{"compound": "an As dangling bond (backed by two Ga and one Al) with added NH2 near the interface of Al2O3 on As-terminated GaAs(001)", "system": "1.0 Å into the GaAs from interface 2, the lower As-terminated (001) face of GaAs against Al2O3", "method": "r²SCAN", "remark": "one site in one model; shallow levels aren't counted; a lower structure may be missing; the passivant also bonds to other atoms", "stable charge state for E_F from E_V to E_C in GaAs [e]": 0.00}